Pd5AuC2 (C2) by MACE-MPA-0 (machine-learned potential) => arithmetic mean of the Voigt and Reuss shear moduli 29.41 GPa, isotropic Young's modulus in the Voigt–Reuss–Hill (VRH) scheme 81.94 GPa, Poisson's ratio from the Hill-averaged bulk and shear moduli 0.393, polycrystalline longitudinal sound velocity 3.844 km s⁻¹, transverse wave speed cT in a polycrystalline solid 1.614 km s⁻¹, Debye temperature from elastic constants 226.3 K
Ni2CuSe6 (C2/m), -2% uniaxial strain along [010] by r2SCAN (remark: doubtful: it relaxed to a cell whose proportions differ from the given one's by over 8%) => D(E) averaged from about 0.2 eV below to about 0.2 eV above EF 0.429 states/eV per atom, ΔE vs. the undeformed cell 2.910 meV atom⁻¹, axial stress under uniaxial loading (tensile positive) -2.437 GPa